Calculated properties

Task: estimate the MACE-MPA-0 (machine-learned potential) result for Zr2CoGa3 (P6_3/mmc).
Answer: softest optical mode frequency at q = 0 (negative if unstable) 88.55 cm-1

Task: estimate the r2SCAN result for a neutral Ru-on-Co antisite in MnRuCoGa (F-43m) (32-atom cell) (remark: doubtful).
Answer: density of states N(E) averaged over approximately EF ± 0.4 eV 0.763 states/eV per atom, spin polarization ratio near the Fermi energy 51.93 %, total spin magnetic moment of the cell 25.2 μ_B and highest spin magnetic moment among all atomic sites 3.098 μ_B